Calculated properties

sodium lutetium sulfide (No. 166), substitutional Bi impurity at the S site (Bi_S), substituted fraction x = 1/14
functional: WC
remark: doubtful: it includes the strain energy of another functional's geometry
substitutional energy: 4.7 eV

ordered In0.25Ga0.75Te (No. 156), substitutional Sn impurity at the In site (Sn_In), substituted fraction x = 1/4
functional: PBE+D3(BJ)
substitutional energy: 0.7 eV

Ba2SrZr2SnO9 (No. 65), substitutional Cl impurity at the O site (Cl_O) (site 2 of 4), substituted fraction x = 1/18
functional: GGA-PBE
substitutional energy: 3.8 eV

ordered Mg0.5Zn0.5O (No. 8), substitutional In impurity at the Zn site (In_Zn) (site 2 of 3), substituted fraction x = 1/9
functional: LDA
remark: doubtful: it includes the strain energy of another functional's geometry
substitutional energy: 1.2 eV

ordered Zr0.5Ti0.5Si2 (No. 38), substitutional Ge impurity at the Si site (Ge_Si) (site 4 of 4), substituted fraction x = 1/20
functional: MACE-MPA-0 (machine-learned potential)
substitutional energy: 0.2 eV

Hf3Sn3N8 (No. 166), substitutional Sb impurity at the Sn site (Sb_Sn) (6-fold site), substituted fraction x = 1/6
functional: GGA-PBE
remark: doubtful: it includes the strain energy of another functional's geometry
substitutional energy: 1.0 eV

Zn2HfO4 (No. 141), substitutional P impurity at the O site (P_O), substituted fraction x = 1/16
functional: LDA
remark: doubtful: it includes the strain energy of another functional's geometry
substitutional energy: 6.4 eV

2H-MoS2 (P63/mmc), Nb substituting for Mo, 1 in 8
functional: PBE+D3(BJ)
substitutional energy: -0.5 eV

zincblende silicon carbide, substitutional Bi impurity at the Si site (Bi_Si), substituted fraction x = 1/27
functional: r²SCAN
remark: doubtful: it includes the strain energy of another functional's geometry
substitutional energy: 6.2 eV

Mn2IrGe (No. 216), substitutional As impurity at the Ge site (As_Ge), substituted fraction x = 1/8
functional: r²SCAN
remark: doubtful: it includes the strain energy of another functional's geometry
substitutional energy: 0.6 eV

PbSnSe2 (No. 166), substitutional In impurity at the Pb site (In_Pb), substituted fraction x = 1/7
functional: MACE-MPA-0 (machine-learned potential)
substitutional energy: 0.3 eV

Cd2Al5 (I4/mmm), Ag substituting for Cd, 1 in 10
functional: GGA-PBEsol
substitutional energy: -0.3 eV

MoGeSi (I4mm), Sb substituting for Ge, 1 in 9
functional: GGA-PBE
remark: doubtful: it includes the strain energy of another functional's geometry
substitutional energy: 1.3 eV